formula; symmetry; system; method; remark; energy of substitution [eV]
Sr2AuIn3; #8; cadmium substituting for indium (site 3 of 3), 1 of 12 replaced; mBEEF; doubtful: it includes the strain energy of another functional's geometry; 0.28
Sr2Zn2P3; #2; lead substituting for phosphorus (4-fold site), 1 of 12 replaced; DFT-r2SCAN; -; 2.52